First-principles data

Mo5N6 (#193)
functional: r2SCAN
energy of formation: -0.59 eV/atom